Calculated properties

Ga3Sb3Te4Se2 (P-1, triclinic), in the unit cell of Ga3Bi3Te4Se2 by GGA-PBEsol → average nearest-neighbor distance ⟨d_NN⟩ 2.961 angstrom, mean bond length between the Sb site and its 6 nearest neighbours 3.045 angstrom
Ta4Au (I4/m, tetragonal), +2% (110) biaxial strain, out-of-plane dimension fixed by r²SCAN → average nearest-neighbor distance ⟨d_NN⟩ 2.859 angstrom, shortest Au–X distance (X in the first shell) 2.924 angstrom, longest center-to-vertex distance in the Au coordination polyhedron 3.561 angstrom